{"compound": "PtSe2 monolayer supported on Pt3Sn (111)", "method": "r²SCAN+rVV10", "Wad (unrelaxed) [J m-2]": 1.15, "out-of-plane spacing between the 2D layer and the electrode [Å]": 2.54, "contact work function [eV]": 5.21, "vacuum level (VL) shift due to the added sheet [eV]": -0.274}
{"compound": "MoTe2 monolayer supported on TiC (100)", "method": "r²SCAN+rVV10", "Wad (unrelaxed) [J m-2]": 0.595, "out-of-plane spacing between the 2D layer and the electrode [Å]": 3.05, "contact work function [eV]": 4.64, "vacuum level (VL) shift due to the added sheet [eV]": -0.369}
{"compound": "monolayer TiS3 on TaSe2", "method": "r²SCAN+rVV10", "Wad (unrelaxed) [J m-2]": 0.299, "out-of-plane spacing between the 2D layer and the electrode [Å]": 3.37, "contact work function [eV]": 5.60, "vacuum level (VL) shift due to the added sheet [eV]": -0.0836}
{"compound": "monolayer α-In2Se3 (tetrahedral In down) on Ti(10-11)", "method": "r²SCAN+rVV10", "remark": "the sheet didn't stay whole", "Wad (unrelaxed) [J m-2]": 6.03, "out-of-plane spacing between the 2D layer and the electrode [Å]": 1.29, "contact work function [eV]": 4.01, "vacuum level (VL) shift due to the added sheet [eV]": 1.33}
{"compound": "monolayer MoSSe (Se side down) on Ag(111)", "method": "r²SCAN+rVV10", "Wad (unrelaxed) [J m-2]": 0.681, "out-of-plane spacing between the 2D layer and the electrode [Å]": 2.80, "contact work function [eV]": 4.58, "vacuum level (VL) shift due to the added sheet [eV]": 0.394}
{"compound": "PtS2 monolayer supported on Al (111)", "method": "r²SCAN+rVV10", "Wad (unrelaxed) [J m-2]": 0.700, "out-of-plane spacing between the 2D layer and the electrode [Å]": 2.43, "contact work function [eV]": 4.08, "vacuum level (VL) shift due to the added sheet [eV]": 1.05}
{"compound": "ZrSe2 monolayer supported on HfTe2", "method": "r²SCAN+rVV10", "Wad (unrelaxed) [J m-2]": 0.245, "out-of-plane spacing between the 2D layer and the electrode [Å]": 3.51, "contact work function [eV]": 4.86, "vacuum level (VL) shift due to the added sheet [eV]": 0.344}
{"compound": "MoTe2 monolayer supported on NbS2", "method": "r²SCAN+rVV10", "Wad (unrelaxed) [J m-2]": 0.367, "out-of-plane spacing between the 2D layer and the electrode [Å]": 3.42, "contact work function [eV]": 6.30, "vacuum level (VL) shift due to the added sheet [eV]": -1.18}